Computed values

Mg2AlBiO6 (space group R3, No. 146), +1.6% biaxial (0001) strain at constant perpendicular cell length | PBEsol | energy relative to the unstrained cell 6.222 meV/atom | mean in-plane stress, positive in tension 6.098 GPa
TlSbF6 (space group R-3) | LDA | theoretical band gap 2.95 eV
FeCo3Al4 (space group P4/mmm, No. 123) | PBEsol | lattice constant a 2.825 Å | lattice constant c 11.32 Å | density 6.258 g/cm³ | mean distance to the nearest neighbour 2.439 Å
Co3RuAl2 (space group Cm) | PET-OMat-S (machine-learned potential) | shear modulus (Hill average) 64.71 GPa | Young's modulus (Hill average) 171.7 GPa | Poisson's ratio (Hill average) 0.326 | longitudinal speed of sound in a polycrystal 5.768 km/s | transverse speed of sound in a polycrystal 2.928 km/s | elastic Debye temperature 424.8 K
Zr5In2Sn (space group I4/mmm, No. 139) | SevenNet-l3i5 (machine-learned potential) | bulk modulus 97 GPa
Au2Ag3 (space group R-3m, No. 166) | LDA | density of states within about 0.2 eV of the Fermi level 0.268 states/eV per atom
KIrSe2 (space group R-3m, No. 166) | LDA | mean electron mass 0.29 electron masses
Zr2CdN (space group Cmcm, No. 63), at the lattice parameters of Zr2ZnN | HSE06 | theoretical band gap 0.00 eV